[HSE06 hybrid DFT] tetragonal YRh2Sn [I4/mmm]: elastic-constant Debye temperature TD = 329.0 K
[AM05+SOC] orthorhombic SnGe2Pb2 [Imm2]: DOS near EF (about ±0.2 eV) = 0.165 states/eV per atom
[r2SCAN+D3(BJ)] trigonal ZrTaSeTe3 [P3m1], (0001) in-plane biaxial strain of -0.5%: DOS near EF (about ±0.2 eV) = 0.480 states/eV per atom, strain energy Es = 0.470 meV atom⁻¹, average in-plane normal stress (+ tensile, − compressive) = -0.585 GPa
[WC] BaIn2PbCl6 [R3]: hole eff. mass (directional harmonic avg.) = 2.863 mₑ